SevenNet-l3i5+D3(BJ) (machine-learned potential) predicts that In5PAs4 (I-4m2) (remark: without LO-TO splitting) has a highest phonon wavenumber at q = 0 (without LO–TO splitting) of 319 cm⁻¹.
MACE-MPA-0 (machine-learned potential) predicts that CoPtCu10 (C2/m) (at 6 GPa) (remark: without LO-TO splitting) has a highest phonon wavenumber at q = 0 (without LO–TO splitting) of 262 cm⁻¹.
HSE gives CaGa2S2Se2 (Cccm) (on the lattice of SrGa2S2Se2) (remark: without LO-TO splitting) a highest phonon wavenumber at q = 0 (without LO–TO splitting) of 372 cm⁻¹.
HSE gives Ni2AuSn2 (P3m1) (at 9 GPa) (remark: without LO-TO splitting) a highest phonon wavenumber at q = 0 (without LO–TO splitting) of 267 cm⁻¹.